Computed values

phonons alone in r²SCAN, at 300 K predicts that ScTi4N5 in I4/m, no. 87 has an electronic mean free path ℓ at T = 300 K from r²SCAN, with any spin–orbit coupling correction included of 3.9 nm and a ρph(300 K) from r2SCAN with any SOC correction of 21.76 μΩ·cm.
DFT (r2SCAN) gives FeNi5 in Cmmm an E_form of -0.09 eV per atom.
r²SCAN+rVV10 gives AgMg2InS4 in Cm a splitting between the lowest and next conduction bands at the conduction band minimum of 1.84 eV, a smallest separation ΔE_min to the next band for near-edge hole states of 0.33 eV, an effective hole mass mh* along the direction of smallest mass of 0.41 m_0, a largest principal effective mass of holes of 48.04 m_0, a splitting between the spin-up and spin-down valence band maxima of 0.00 eV and an energy separation between the highest and second-highest valence bands at the VBM k-point of 0.67 eV.
DFT-PBEsol gives Ti4GeN3 in P6_3/mmc, no. 194 an E_form of -1.64 eV per atom.